Relaxed structures from a DFT study of these cases:
- P on Si's site with added H near the interface of Al2O3 on Si(001)
- P on Si's site near the interface of Al2O3 on Si(001)

They can include metastable forms and reference structures, such as a clean host or a free molecule. Learned potentials proposed many of the starting structures, and made any amorphous part.

A periodic cell (Al54H5O93PSi103, charge -2), relaxed in r2SCAN:
256
Lattice="10.8885 0 0 0 10.8885 0 0.0498 0.3116 31.9149" pbc="T T T"
O 4.069 7.078 0.077
Si 0.266 5.286 0.521
Si 5.134 5.909 0.543
Si 6.031 10.421 0.499
Si 8.382 2.562 0.561
Si 7.758 8.754 0.633
Si 10.706 0.426 0.7
Si 2.585 3.191 0.678
Si 3.077 8.235 0.705
Si 6.896 1.316 1.848
Si 1.418 6.942 1.802
Si 6.836 6.959 1.837
Si 1.457 1.544 1.939
Si 9.601 4.141 1.867
Si 9.526 9.672 1.873
Si 4.127 4.327 1.978
Si 4.342 9.659 1.996
Si 5.528 2.818 3.139
Si 8.242 5.574 3.146
Si 2.873 0.15 3.21
Si 0.062 8.286 3.159
Si 8.249 0.107 3.334
Si 0.038 2.834 3.311
Si 2.736 5.643 3.307
Si 5.575 8.249 3.371
Si 6.887 4.195 4.526
Si 1.45 9.659 4.53
Si 4.18 1.52 4.599
Si 1.413 4.226 4.642
Si 9.593 6.93 4.559
Si 9.603 1.468 4.675
Si 4.139 6.935 4.674
Si 6.925 9.624 4.703
Si 8.227 2.854 5.949
Si 5.524 5.536 5.937
Si 0.107 0.105 5.953
Si 5.525 0.15 5.965
Si 2.809 2.85 5.962
Si 0.045 5.596 5.963
Si 8.288 8.249 6.006
Si 2.783 8.319 5.958
Si 1.458 1.47 7.322
Si 6.886 1.499 7.342
Si 4.171 4.199 7.32
Si 9.593 4.199 7.303
Si 1.438 6.94 7.318
Si 6.89 6.885 7.323
Si 9.647 9.641 7.329
Si 4.167 9.664 7.303
Si 5.521 8.284 8.648
Si 2.843 0.124 8.661
Si 8.277 0.124 8.663
Si 0.054 2.822 8.653
Si 5.511 2.857 8.691
Si 8.247 5.524 8.668
Si 2.817 5.571 8.658
Si 0.099 8.29 8.683
Si 4.168 1.484 10.046
Si 1.433 4.192 9.995
Si 4.181 6.924 10.037
Si 9.609 6.901 9.985
Si 6.913 9.637 10.013
Si 1.492 9.651 10.02
Si 9.606 1.472 10.075
Si 6.886 4.195 10.072
Si 0.078 5.571 11.335
Si 8.256 8.228 11.333
Si 0.143 0.115 11.367
Si 5.572 0.135 11.361
Si 2.767 2.827 11.361
Si 8.22 2.814 11.443
Si 5.571 5.611 11.416
Si 2.811 8.267 11.385
Si 4.149 4.208 12.646
Si 9.726 9.507 12.6
Si 9.55 4.288 12.693
Si 1.431 6.891 12.739
Si 4.202 9.672 12.659
Si 1.424 1.496 12.795
Si 6.945 6.964 12.836
Si 6.769 1.543 12.854
H 8.877 10.338 13.503
Si 10.817 2.906 14.03
Si 2.835 5.508 13.992
Si 2.89 10.991 14.041
Si 5.393 2.928 14.148
Si 0.059 8.222 14.101
Si 5.566 8.439 14.078
Si 8.287 5.561 14.219
P 7.644 0.656 14.754
Si 4.172 6.98 15.245
Si 1.421 4.17 15.344
Si 1.457 9.656 15.32
Si 6.824 4.194 15.535
Si 4.1 1.499 15.55
Si 9.458 1.711 15.603
Si 9.619 6.961 15.648
Si 6.71 9.74 15.775
Si 0.429 0.557 16.375
Si 2.119 2.256 16.538
Si 5.728 5.944 16.628
Si 2.678 8.133 16.593
Si 0.519 5.805 16.731
Si 8.02 8.157 17.004
Si 5.558 0.471 17.132
Si 7.918 2.75 17.093
O 1.595 6.996 17.155
O 6.871 6.983 17.258
O 6.926 1.415 17.63
H 0.14 0.259 17.813
H 4.965 5.428 17.784
O 3.567 8.724 17.798
O 2.148 2.348 18.216
O 0.414 5.055 18.198
O 8.539 8.779 18.405
O 8.236 3.387 18.528
O 5.129 0.416 18.788
Al 1.036 3.627 19.219
Al 1.577 0.857 19.263
O 1.488 10.029 19.305
Al 6.974 0.903 19.449
Al 3.7 8.283 19.453
O 2.479 4.662 19.597
O 5.406 7.633 19.606
O 8.744 0.627 19.652
O 0.309 2.059 19.682
Al 1.134 6.05 19.734
O 5.403 4.698 19.861
O 7.889 5.637 19.885
Al 8.626 9.656 19.943
Al 6.226 6.172 20.035
O 2.226 7.473 20.012
O 10.67 7.213 20.106
Al 7.587 3.796 20.175
O 6.879 10.166 20.335
Al 4.384 0.216 20.439
O 6.554 2.307 20.375
Al 0.837 8.783 20.365
O 2.838 1.062 20.524
Al 9.806 1.623 20.644
Al 3.877 4.426 20.584
O 0.253 4.682 20.57
Al 9.099 6.646 20.714
O 4.247 9.402 20.723
O 10.153 9.636 20.822
Al 5.992 8.72 20.986
O 8.063 8.121 21.105
O 9.048 3.154 21.197
O 4.098 3.04 21.654
O 6.081 6.635 21.794
O 5.192 0.734 21.95
O 3.383 5.503 22.011
O 10.593 0.947 22.059
Al 2.767 1.917 22.068
Al 5.819 2.506 22.094
O 6.902 4.07 22.086
Al 10.413 4.434 22.142
O 1.361 9.22 22.128
O 9.066 5.704 22.248
O 1.482 3.126 22.39
Al 10.627 10.049 22.526
Al 4.63 6.471 22.759
O 6.19 9.145 22.758
O 7.341 1.677 22.941
Al 8.19 8.454 22.901
Al 6.642 10.938 22.925
Al 8.301 3.128 22.997
Al 2.15 4.65 22.983
O 0.697 5.611 23.062
Al 7.204 5.589 23.113
O 9.979 8.315 23.198
O 3.962 7.965 23.283
O 8.328 10.226 23.264
O 2.155 0.907 23.357
Al 2.41 8.776 23.423
Al 0.4 1.82 23.534
O 10.045 3.181 23.475
O 5.273 2.736 23.99
O 5.463 5.579 23.999
Al 10.884 6.994 23.958
O 7.635 7.161 23.974
O 7.929 4.36 24.33
Al 4.966 9.181 24.293
O 10.729 10.833 24.257
O 2.976 4.115 24.423
O 5.716 10.833 24.525
O 1.448 7.845 24.585
Al 4.729 4.213 24.721
O 3.187 9.767 24.736
Al 9.113 10.5 24.849
Al 2.131 0.458 25.111
Al 5.059 1.43 25.115
O 1.025 2.07 25.318
O 10.231 6.165 25.369
Al 8.858 5.063 25.611
O 3.431 1.584 25.734
Al 7.385 7.685 25.666
O 5.694 8.29 25.662
O 8.53 9.063 25.711
Al 2.293 3.185 25.878
O 8.544 0.633 26.189
Al 1.987 8.444 26.209
O 1.416 10.224 26.444
O 4.465 4.35 26.497
O 1.834 4.944 26.506
O 7.704 6.099 26.458
O 5.865 2.033 26.58
O 9.865 4.223 26.823
O 3.455 7.44 26.778
Al 0.274 5.744 26.924
Al 3.356 5.704 27.086
Al 7.347 1.387 27.192
O 0.787 7.524 27.185
Al 5.167 8.109 27.432
Al 8.213 9.758 27.38
Al 4.705 2.873 27.695
O 7.245 8.287 27.691
O 2.707 2.923 27.768
Al 0.401 10.853 27.77
Al 9.674 2.977 28.012
O 9.921 9.719 27.964
O 7.957 2.66 28.191
Al 7.608 6.587 28.188
O 7.039 10.894 28.216
O 5.644 6.548 28.278
O 10.6 1.508 28.35
O 4.675 9.44 28.375
O 9.437 6.875 28.525
Al 10.632 8.13 28.49
O 0.528 5.227 28.684
O 4.414 1.359 28.777
O 3.304 5.287 28.872
O 1.802 10.932 28.932
Al 2.684 1.544 28.963
O 5.592 3.785 28.959
Al 1.898 4.198 28.993
Al 5.443 10.76 29.136
O 7.959 5.224 29.303
Al 4.995 5.407 29.439
Al 7.271 3.642 29.554
Al 9.816 5.405 29.632
O 9.921 3.52 29.686
O 1.628 2.664 29.927
O 0.573 8.586 29.873
Al 10.827 2.056 30.217
Al 1.417 9.934 30.392
O 5.716 10.923 30.84
O 0.407 0.408 31.035
O 5.559 5.537 31.039
O 7.553 3.146 31.156
O 10.319 6.021 31.162
H 8.213 8.686 31.155
H 3.457 2.9 31.5
O 2.671 9.583 31.464
O 9.794 1.965 31.85
O 1.536 4.562 31.886

A periodic cell (Al54H5O93PSi103, charge -1, net moment 1 μB), relaxed in r2SCAN:
256
Lattice="10.8885 0 0 0 10.8885 0 0.0498 0.3116 31.9149" pbc="T T T"
O 1.474 4.239 0.009
O 4.059 7.078 0.095
Si 0.257 5.284 0.527
Si 5.127 5.906 0.539
Si 6.024 10.415 0.498
Si 8.38 2.564 0.559
Si 7.754 8.746 0.631
Si 10.711 0.422 0.689
Si 2.58 3.181 0.687
Si 3.066 8.237 0.711
Si 6.89 1.314 1.85
Si 1.409 6.943 1.806
Si 6.829 6.955 1.837
Si 9.591 4.145 1.875
Si 9.519 9.669 1.874
Si 1.453 1.537 1.95
Si 4.125 4.324 1.979
Si 4.336 9.658 2.001
Si 5.533 2.821 3.145
Si 2.867 0.141 3.224
Si 8.23 5.572 3.156
Si 0.06 8.292 3.167
Si 8.243 0.107 3.341
Si 0.032 2.834 3.32
Si 2.733 5.641 3.308
Si 5.57 8.247 3.372
Si 6.881 4.195 4.535
Si 1.447 9.654 4.541
Si 4.181 1.52 4.595
Si 1.411 4.225 4.639
Si 9.587 6.934 4.557
Si 9.598 1.468 4.678
Si 4.136 6.934 4.671
Si 6.921 9.617 4.701
Si 5.52 5.536 5.939
Si 0.107 0.101 5.954
Si 5.53 0.144 5.96
Si 2.802 2.853 5.956
Si 8.219 2.856 5.951
Si 0.047 5.591 5.956
Si 2.781 8.318 5.961
Si 8.282 8.252 6.006
Si 1.454 1.472 7.323
Si 6.88 1.499 7.343
Si 4.165 4.201 7.318
Si 9.588 4.2 7.301
Si 1.434 6.94 7.317
Si 6.884 6.887 7.326
Si 9.644 9.641 7.329
Si 4.168 9.664 7.302
Si 5.521 8.289 8.649
Si 2.838 0.122 8.66
Si 8.271 0.123 8.66
Si 0.056 2.831 8.651
Si 5.507 2.86 8.687
Si 8.24 5.521 8.668
Si 2.811 5.571 8.656
Si 0.097 8.292 8.679
Si 4.166 1.487 10.039
Si 1.429 4.195 9.993
Si 4.18 6.925 10.03
Si 9.606 6.902 9.977
Si 1.49 9.646 10.012
Si 6.911 9.639 10.011
Si 9.606 1.474 10.065
Si 6.879 4.193 10.066
Si 0.076 5.574 11.333
Si 8.255 8.227 11.33
Si 0.143 0.111 11.357
Si 5.572 0.138 11.361
Si 2.763 2.83 11.358
Si 8.215 2.816 11.441
Si 5.567 5.611 11.412
Si 2.808 8.267 11.382
Si 4.144 4.212 12.644
Si 9.731 9.502 12.595
Si 9.549 4.288 12.69
Si 1.428 6.892 12.739
Si 4.198 9.676 12.655
Si 1.417 1.497 12.786
Si 6.94 6.968 12.834
Si 6.762 1.549 12.861
H 8.882 10.345 13.487
Si 10.818 2.908 14.029
Si 2.832 5.511 13.992
Si 2.881 10.992 14.042
Si 0.057 8.219 14.101
Si 5.562 8.442 14.08
Si 5.384 2.933 14.15
Si 8.28 5.561 14.219
P 7.649 0.644 14.736
Si 4.169 6.984 15.243
Si 1.419 4.173 15.343
Si 1.447 9.658 15.319
Si 6.816 4.195 15.536
Si 4.097 1.497 15.55
Si 9.451 1.712 15.594
Si 9.616 6.958 15.645
Si 6.705 9.744 15.774
Si 0.415 0.557 16.378
Si 2.114 2.257 16.547
Si 5.722 5.947 16.631
Si 2.675 8.138 16.595
Si 0.517 5.805 16.735
Si 8.02 8.159 17.003
Si 5.552 0.472 17.142
Si 7.914 2.749 17.096
O 1.591 7 17.143
O 6.87 6.986 17.245
O 6.926 1.411 17.624
H 0.125 0.257 17.812
H 4.959 5.43 17.786
O 3.569 8.726 17.795
O 2.148 2.341 18.217
O 0.417 5.053 18.196
O 8.542 8.784 18.397
O 8.237 3.391 18.524
O 5.124 0.417 18.787
Al 1.032 3.629 19.231
Al 1.58 0.857 19.281
O 1.486 10.031 19.292
Al 6.979 0.902 19.454
Al 3.709 8.279 19.451
O 8.747 0.628 19.649
O 2.478 4.66 19.599
O 5.414 7.632 19.597
O 0.308 2.058 19.682
Al 1.138 6.051 19.743
O 5.4 4.701 19.855
O 7.892 5.638 19.883
Al 8.629 9.654 19.944
Al 6.229 6.171 20.039
O 2.23 7.474 20.003
O 10.673 7.215 20.103
Al 7.593 3.798 20.18
O 6.88 10.162 20.325
Al 4.387 0.213 20.447
O 6.556 2.309 20.37
Al 0.84 8.785 20.362
O 2.842 1.06 20.532
Al 9.807 1.62 20.648
Al 3.879 4.426 20.585
O 0.248 4.685 20.568
Al 9.104 6.643 20.716
O 4.252 9.398 20.721
O 10.158 9.639 20.818
Al 5.998 8.716 20.986
O 8.069 8.122 21.101
O 9.051 3.152 21.196
O 4.102 3.041 21.653
O 6.082 6.643 21.791
O 5.2 0.733 21.95
O 3.386 5.506 22.01
O 10.598 0.946 22.059
Al 2.768 1.924 22.072
Al 5.822 2.507 22.094
O 6.906 4.073 22.082
Al 10.42 4.432 22.146
O 1.367 9.221 22.123
O 9.07 5.702 22.249
O 1.484 3.134 22.386
Al 10.632 10.047 22.525
Al 4.633 6.473 22.759
O 6.197 9.147 22.756
O 7.346 1.678 22.938
Al 8.194 8.455 22.9
Al 6.648 10.939 22.928
Al 8.305 3.128 22.998
Al 2.154 4.655 22.985
O 0.701 5.615 23.06
Al 7.209 5.589 23.115
O 9.983 8.316 23.195
O 3.966 7.967 23.282
O 8.334 10.227 23.266
O 2.154 0.913 23.357
Al 2.414 8.777 23.421
Al 0.4 1.814 23.539
O 10.048 3.179 23.477
O 5.277 2.737 23.987
O 5.468 5.58 23.995
Al 10.888 6.996 23.956
O 7.639 7.161 23.972
O 7.931 4.36 24.33
Al 4.97 9.183 24.292
O 10.734 10.833 24.257
O 2.979 4.122 24.427
O 5.724 10.833 24.526
O 1.451 7.847 24.584
Al 4.735 4.214 24.719
O 3.192 9.771 24.73
Al 9.119 10.496 24.85
Al 2.138 0.456 25.108
Al 5.066 1.43 25.112
O 1.027 2.066 25.323
O 10.239 6.162 25.368
Al 8.861 5.064 25.61
O 3.437 1.584 25.727
Al 7.389 7.686 25.664
O 5.698 8.292 25.661
O 8.539 9.059 25.714
Al 2.301 3.177 25.873
O 8.552 0.627 26.195
Al 1.988 8.441 26.209
O 1.423 10.223 26.444
O 4.475 4.35 26.496
O 1.839 4.933 26.529
O 7.711 6.102 26.459
O 5.871 2.03 26.579
O 9.865 4.225 26.825
O 3.458 7.442 26.774
Al 0.276 5.744 26.922
Al 3.37 5.707 27.08
Al 7.351 1.383 27.192
O 0.789 7.522 27.188
Al 5.174 8.112 27.431
Al 8.219 9.757 27.381
Al 4.714 2.871 27.691
O 7.246 8.29 27.694
O 2.718 2.913 27.76
Al 0.404 10.859 27.761
Al 9.673 2.979 28.012
O 9.928 9.722 27.971
O 7.96 2.655 28.194
Al 7.61 6.589 28.187
O 7.044 10.893 28.221
O 5.647 6.547 28.276
O 10.608 1.514 28.351
O 4.675 9.435 28.384
O 9.435 6.883 28.539
Al 10.637 8.131 28.493
O 0.521 5.226 28.687
O 4.422 1.358 28.781
Al 1.901 4.196 28.943
O 3.308 5.285 28.865
O 1.803 10.935 28.933
Al 2.693 1.543 28.96
O 5.595 3.781 28.962
Al 5.448 10.758 29.133
O 7.96 5.224 29.305
Al 4.997 5.404 29.431
Al 7.274 3.64 29.551
Al 9.814 5.407 29.633
O 9.915 3.517 29.695
O 1.637 2.677 29.919
O 0.578 8.579 29.882
Al 10.839 2.063 30.206
Al 1.419 9.933 30.384
O 5.715 10.919 30.844
O 0.407 0.412 31.033
O 5.55 5.54 31.037
O 7.547 3.15 31.162
O 10.311 6.016 31.171
H 8.213 8.683 31.155
H 3.447 2.877 31.515
O 2.653 9.596 31.487
O 9.796 1.966 31.876

A periodic cell (Al54H5O93PSi103), relaxed in r2SCAN:
256
Lattice="10.8885 0 0 0 10.8885 0 0.0498 0.3116 31.9149" pbc="T T T"
O 1.463 4.254 0.028
O 4.045 7.101 0.102
Si 8.376 2.584 0.547
Si 0.246 5.301 0.521
Si 5.115 5.928 0.527
Si 6.013 10.436 0.492
Si 7.748 8.772 0.637
Si 10.705 0.443 0.677
Si 2.574 3.198 0.687
Si 3.051 8.261 0.709
Si 6.877 1.343 1.843
Si 1.393 6.968 1.803
Si 6.816 6.98 1.833
Si 1.442 1.556 1.948
Si 9.575 4.171 1.87
Si 9.506 9.705 1.882
Si 4.116 4.349 1.978
Si 4.321 9.685 1.996
Si 5.528 2.851 3.15
Si 2.853 0.165 3.228
Si 8.218 5.599 3.158
Si 0.049 8.324 3.171
Si 8.225 0.148 3.348
Si 0.021 2.862 3.315
Si 2.722 5.669 3.308
Si 5.555 8.276 3.368
Si 6.87 4.229 4.545
Si 4.169 1.547 4.591
Si 1.396 4.254 4.636
Si 9.572 6.968 4.557
Si 1.433 9.683 4.55
Si 9.581 1.516 4.687
Si 4.122 6.968 4.674
Si 6.901 9.647 4.699
Si 0.086 0.134 5.964
Si 5.516 0.171 5.972
Si 2.785 2.884 5.961
Si 8.212 2.913 5.987
Si 0.037 5.624 5.962
Si 5.51 5.573 5.956
Si 2.769 8.35 5.982
Si 8.26 8.288 6.014
Si 1.432 1.507 7.329
Si 6.866 1.531 7.348
Si 4.147 4.233 7.323
Si 9.576 4.28 7.348
Si 1.413 6.97 7.332
Si 4.156 9.695 7.33
Si 9.619 9.675 7.34
Si 6.868 6.929 7.352
Si 2.804 0.151 8.685
Si 8.242 0.152 8.686
Si 0.048 2.881 8.672
Si 5.498 2.894 8.696
Si 2.794 5.6 8.677
Si 0.066 8.322 8.701
Si 5.516 8.325 8.698
Si 8.235 5.619 8.753
Si 4.144 1.525 10.04
Si 1.416 4.237 10.023
Si 1.446 9.668 10.03
Si 9.59 1.514 10.058
Si 6.865 4.227 10.082
Si 4.162 6.945 10.059
Si 9.576 7.043 10.107
Si 6.902 9.676 10.072
Si 0.103 0.152 11.362
Si 5.521 0.167 11.377
Si 2.765 2.863 11.384
Si 0.046 5.611 11.361
Si 5.568 5.635 11.447
Si 2.767 8.28 11.403
Si 8.189 2.834 11.456
Si 8.285 8.44 11.548
Si 4.181 4.196 12.685
Si 9.532 4.298 12.707
Si 4.163 9.68 12.67
Si 1.408 1.517 12.769
Si 1.405 6.896 12.768
Si 6.773 1.505 12.875
Si 6.936 7.003 12.856
Si 9.735 9.857 12.985
Si 10.809 2.903 14.024
Si 2.818 5.488 14.006
H 10.455 10.83 13.977
Si 5.505 8.411 14.091
Si 2.823 10.974 14.054
Si 5.411 2.886 14.201
Si 8.266 5.575 14.234
Si 0.05 8.212 14.166
P 7.993 0.192 14.323
Si 4.133 6.955 15.263
Si 1.394 4.169 15.352
Si 1.442 9.635 15.392
Si 9.425 1.624 15.503
Si 4.046 1.466 15.556
Si 6.81 4.214 15.555
Si 9.608 6.939 15.678
Si 6.693 9.712 15.72
Si 0.384 0.543 16.398
Si 2.083 2.252 16.554
Si 2.674 8.116 16.634
Si 5.69 5.939 16.652
Si 0.507 5.795 16.763
Si 7.907 2.721 17.045
Si 7.997 8.143 16.997
Si 5.527 0.448 17.117
O 1.582 6.984 17.188
O 6.845 6.978 17.243
O 6.914 1.383 17.526
H 0.082 0.312 17.841
H 4.928 5.418 17.802
O 3.608 8.693 17.808
O 2.152 2.323 18.216
O 0.41 5.017 18.203
O 8.529 8.785 18.374
O 8.274 3.331 18.473
O 5.145 0.377 18.753
Al 1.041 3.613 19.247
Al 1.589 0.838 19.285
O 1.492 10.013 19.267
Al 6.999 0.879 19.418
Al 3.733 8.245 19.466
O 8.763 0.611 19.61
O 2.489 4.648 19.586
O 5.437 7.605 19.603
O 0.325 2.041 19.691
Al 1.154 6.038 19.742
O 5.407 4.686 19.833
O 7.912 5.606 19.855
Al 8.642 9.637 19.928
Al 6.249 6.142 20.047
O 2.245 7.459 20.01
Al 7.625 3.768 20.147
O 10.683 7.202 20.081
O 6.57 2.292 20.322
O 6.894 10.15 20.302
Al 0.852 8.772 20.351
Al 4.406 11.08 20.436
O 2.862 1.038 20.519
Al 9.815 1.594 20.638
Al 3.891 4.413 20.576
O 0.267 4.676 20.574
Al 9.118 6.622 20.7
O 4.275 9.38 20.715
O 10.168 9.628 20.802
Al 6.025 8.701 20.975
O 8.078 8.103 21.081
O 9.062 3.13 21.167
O 4.12 3.021 21.632
O 6.106 6.612 21.793
O 5.223 0.719 21.927
O 3.403 5.489 22.001
O 10.604 0.926 22.051
Al 2.788 1.907 22.062
Al 5.841 2.492 22.07
O 6.921 4.052 22.059
Al 10.436 4.427 22.148
O 1.378 9.208 22.108
O 9.079 5.684 22.232
O 1.506 3.119 22.376
Al 10.64 10.029 22.517
O 6.219 9.131 22.741
Al 4.648 6.457 22.755
O 7.362 1.662 22.91
Al 8.205 8.439 22.888
Al 6.666 10.925 22.917
Al 8.317 3.115 22.978
Al 2.169 4.642 22.979
O 0.716 5.602 23.057
Al 7.219 5.571 23.104
O 9.996 8.298 23.175
O 2.166 0.894 23.34
O 3.981 7.956 23.266
O 8.352 10.212 23.254
Al 2.428 8.766 23.407
Al 0.414 1.799 23.523
O 10.061 3.164 23.454
Al 10.903 6.988 23.949
O 5.29 2.722 23.97
O 5.483 5.564 23.991
O 7.655 7.144 23.961
O 10.75 10.814 24.248
O 7.946 4.344 24.314
Al 4.981 9.171 24.281
O 2.992 4.115 24.424
O 5.736 10.821 24.508
O 1.464 7.839 24.574
Al 4.751 4.196 24.711
O 3.205 9.758 24.719
Al 9.134 10.481 24.841
Al 2.149 0.441 25.093
Al 5.076 1.416 25.097
O 1.036 2.054 25.305
O 10.249 6.157 25.358
Al 8.87 5.059 25.596
O 5.711 8.284 25.649
O 3.447 1.572 25.708
Al 7.401 7.676 25.65
O 8.555 9.044 25.705
Al 2.312 3.161 25.858
O 8.561 0.611 26.186
Al 2.002 8.436 26.198
O 7.72 6.094 26.448
O 1.438 10.217 26.436
O 4.491 4.34 26.488
O 1.85 4.918 26.537
O 5.878 2.017 26.567
O 9.874 4.222 26.812
O 3.471 7.436 26.76
Al 0.284 5.742 26.912
Al 3.389 5.702 27.063
Al 7.36 1.373 27.179
O 0.801 7.519 27.181
Al 5.186 8.109 27.421
Al 8.23 9.751 27.369
O 2.729 2.897 27.74
Al 4.727 2.864 27.68
O 7.252 8.287 27.684
Al 0.411 10.861 27.742
Al 9.677 2.978 27.996
O 9.94 9.722 27.962
O 7.965 2.65 28.179
Al 7.617 6.587 28.174
O 7.055 10.888 28.217
O 10.618 1.518 28.337
O 5.656 6.541 28.264
O 4.684 9.427 28.381
O 9.441 6.885 28.53
Al 10.647 8.13 28.484
O 0.521 5.225 28.68
O 4.43 1.354 28.774
O 3.318 5.279 28.848
Al 2.701 1.541 28.949
Al 1.909 4.193 28.891
O 1.801 10.938 28.929
O 5.603 3.776 28.957
Al 5.456 10.755 29.121
O 7.963 5.224 29.297
Al 5.003 5.4 29.417
Al 7.285 3.637 29.533
Al 9.817 5.409 29.618
O 9.911 3.515 29.684
O 1.648 2.688 29.903
O 0.575 8.576 29.886
Al 10.85 2.072 30.182
Al 1.409 9.939 30.373
O 5.714 10.924 30.838
O 0.397 0.425 31.027
O 5.534 5.557 31.032
O 7.541 3.16 31.155
O 10.301 6.019 31.165
H 8.219 8.711 31.166
H 3.443 2.891 31.522
O 2.636 9.624 31.495
O 9.795 1.989 31.881
